[HSE06-D3(BJ)//r²SCAN+rVV10] bulk MnCl2 (space group R-3m), etch reaction MnCl2(s) + 2 H(Me2amd)(g) → Mn(Me2amd)2(g) + 2 HCl(g) (Me2amd = N,N'-dimethylacetamidinate) (remark: only r2SCAN+rVV10 has a lab check's verdict): overall ΔE per removed atom = 3.49 eV
[RPBE//r²SCAN+rVV10] GaF3(01-12) (5-fold-coordinated site), reaction Ga* + 3 F* + iPrOH(g) → Ga vacancy + GaF2(OiPr)(g) + HF(g) at a top Ga atom (originally bonded to 5 F), 2.01 nm² cell (remark: r2SCAN+rVV10 missed its lab check on which materials etch): overall ΔE per removed atom = 2.52 eV
[rev-vdW-DF2//r²SCAN+rVV10] (111) facet of BaF2, reaction Ba* + 2 F* + NH3(g) → Ba vacancy + BaF2(NH3)(g) at a top Ba atom (originally bonded to 7 F), 1.48 nm² cell (remark: not checked against measurements): overall ΔE per removed atom = 4.84 eV
[ωB97M-V//r²SCAN+rVV10] (-111) facet of HfF4, reaction Hf* + 4 F* + 3 CH4(g) → Hf vacancy + HfF(CH3)3(g) + 3 HF(g) at a top Hf atom (originally bonded to 6 F), 1.78 nm² cell (remark: r2SCAN+rVV10 missed its lab check on which materials etch): overall ΔE per removed atom = 9.97 eV
[HSE06-D3(BJ)//r²SCAN+rVV10] ScF3(100) (6-fold coordinated site), reaction Sc* + 3 F* + 2 HCOOH(g) → Sc vacancy + ScF(HCOO)2(g) + 2 HF(g) at a top Sc atom (originally bonded to 6 F), 1.62 nm² cell (remark: r2SCAN+rVV10 missed its lab check on which materials etch; includes a rearrangement of the surface; the vacancy's form may be peculiar to r2SCAN+rVV10): overall ΔE per removed atom = 4.61 eV
[HSE06-D3(BJ)//r²SCAN+rVV10] fluorinated monoclinic ZrO2(-111), with 18.0 F per nm², reaction Zr* + 4 F* + 2 HI(g) → Zr vacancy + ZrF2I2(g) + 2 HF(g) at a top Zr atom (originally bonded to 6 F; already out on the surface, 6.4 Å from its lattice site), in a rebuilt form of the surface, 1.33 nm² cell (remark: r2SCAN+rVV10 missed its lab check on which materials etch; the surface has many rebuilt forms, and lower ones may exist; the surface is metastable, as it has a lower form): overall ΔE per removed atom = 2.90 eV
[rev-vdW-DF2//r²SCAN+rVV10] bulk CuCl2 (space group C2/m), etch reaction CuCl2(s) + Htfac(g) → CuCl(tfac)(g) + HCl(g) (tfac = trifluoroacetylacetonate) (remark: only r2SCAN+rVV10 has a lab check's verdict): overall ΔE per removed atom = 1.39 eV
[ωB97M-V//r²SCAN+rVV10] (111) facet of CaF2, reaction Ca* + 2 F* + 2 H(Me2amd)(g) → Ca vacancy + Ca(Me2amd)2(g) + 2 HF(g) (Me2amd = N,N'-dimethylacetamidinate) at a top Ca atom (originally bonded to 7 F), 1.52 nm² cell (remark: r2SCAN+rVV10 missed its lab check on which materials etch): overall ΔE per removed atom = 7.26 eV
[HSE06-D3(BJ)//r²SCAN+rVV10] six-coordinate site of α-AlF3(01-12), reaction Al* + 3 F* + 3 Hhfac(g) → Al vacancy + Al(hfac)3(g) + 3 HF(g) at a top Al atom (originally bonded to 6 F), 1.92 nm² cell (remark: r2SCAN+rVV10 missed its lab check on which materials etch): overall ΔE per removed atom = 3.84 eV
[r²SCAN+rVV10] CuCl (bulk) (space group F-43m), etch reaction CuCl(s) + CH3OH(g) → Cu(OCH3)(g) + HCl(g): overall ΔE per removed atom = 3.95 eV
[RPBE//r²SCAN+rVV10] (001) facet of SnF4, reaction Sn* + 4 F* + 4 SiH4(g) → Sn vacancy + SnH4(g) + 4 SiH3F(g) at a top Sn atom (originally bonded to 6 F), 1.65 nm² cell (remark: r2SCAN+rVV10 missed its lab check on which materials etch): overall ΔE per removed atom = -1.23 eV
[HSE06-D3(BJ)//r²SCAN+rVV10] fluorinated anatase TiO2(101), with 10.3 F per nm², reaction Ti* + 4 F* + NH3(g) → Ti vacancy + TiF4(NH3)(g) at a top Ti atom (originally bonded to 4 O and 2 F), 1.16 nm² cell (remark: not checked against measurements): overall ΔE per removed atom = 2.80 eV
[HSE06-D3(BJ)//r²SCAN+rVV10] surface-chlorinated monoclinic HfO2(-111) (Cl coverage: 9.2 atoms/nm²), reaction Hf* + 4 Cl* + 3 H2O(g) → Hf vacancy + HfCl(OH)3(g) + 3 HCl(g) at a top Hf atom (originally bonded to 4 O and 3 Cl), 1.31 nm² cell (remark: r2SCAN+rVV10 missed its lab check on which materials etch; includes the strain of a crowded layer; may include a rearrangement of the surface): overall ΔE per removed atom = 2.94 eV
[RPBE//r²SCAN+rVV10] β-ZrF4(100) with one added ZrF4 unit, reaction Zr* + 4 F* + N2H4(g) → ZrF4(N2H4)(g) at the added Zr atom (originally bonded to 6 F), 1.54 nm² cell (remark: not checked against measurements): overall ΔE per removed atom = -0.86 eV
[RPBE//r²SCAN+rVV10] LaCl3 (bulk) (space group P63/m), etch reaction LaCl3(s) + 3 H2O(g) → La(OH)3(g) + 3 HCl(g) (remark: only r2SCAN+rVV10 has a lab check's verdict): overall ΔE per removed atom = 3.40 eV
[rev-vdW-DF2//r²SCAN+rVV10] amorphous HfOF2, reaction Hf* + 4 F* + 4 HCOOH(g) → Hf vacancy + Hf(HCOO)4(g) + 4 HF(g) at a top Hf atom (originally bonded to 6 F), 1.39 nm² cell (remark: r2SCAN+rVV10 missed its lab check on which materials etch; one site of one small amorphous model): overall ΔE per removed atom = 3.17 eV